formula & space group & system & functional & result \\
\hline
ordered ZnS0.5Te0.5 & P3m1 & (11-20)-oriented surface, 8.1 Å thick film & PBE & ionization energy 5.4 eV \\
wurtzite SnC & P63mc & (11-20) surface, 5.3 Å film, hydrogen-capped & PBE0@PBE & electron affinity 1.3 eV \\